First-principles data

Q: What does DFT (r2SCAN) give for diffusion of interstitial He in orthorhombic TiSi (#62) (remark: not checked against measurements)?
A: The diffusion barrier along [010] without ZPE correction is 0.34 eV and the zero-point-corrected activation energy for migration in the [010] direction is 0.35 eV.

Q: What does DFT (r2SCAN) give for diffusion of interstitial O in orthorhombic MoN (#62) (resting state: O_N + kicked-out N) (remark: not checked against measurements; the lowest interstitial has a host atom off its site, which may take a high barrier to reach; in the undisturbed crystal it would dissolve less, bind to vacancies much more strongly and perhaps move faster; the small cell strains the saddle, raising its energy; one hop wasn't confirmed by a DFT saddle, so a barrier may be higher; a lower path may have been missed; reaching this path from the most stable site may cost more)?
A: The diffusion barrier along [010] without ZPE correction is 2.57 eV and the zero-point-corrected activation energy for migration in the [010] direction is 2.58 eV.